Task: estimate the DFT (r2SCAN) result for Mn2Pd8As (P4/mmm, tetragonal).
Answer: formation energy -0.41 eV per atom

Q: What does r²SCAN+rVV10 give for Rh2SeSBr2 (Cm)?
A: The formation energy is -0.57 eV per atom.

Task: estimate the DFT (r2SCAN) result for La8RuAu5 (I-4).
Answer: formation energy -0.68 eV per atom

Q: What does DFT (r2SCAN) give for Gd2C2Cl (C2/c, monoclinic)?
A: The formation energy is -1.07 eV per atom.